When MgCdHg2Se4 (I-42m) is calculated with GGA-PBEsol, the E_f is -0.5 eV per atom. We ran GGA-PBEsol on CaPtPb2O6 (No. 65) (5 GPa) and found that its atomic volume is 14 A^3/atom.